Calculations on MgPt2 (No. 63) with r2SCAN meta-GGA yield a real part of the dielectric constant at a wavelength of 633 nm of -5.5 and an imaginary part of the dielectric function at 633 nm of 26.